DFT results

TaTiMn in Imma; DFT-LDA; DOS within ~0.2 eV of E_F: 0.791 states/eV per atom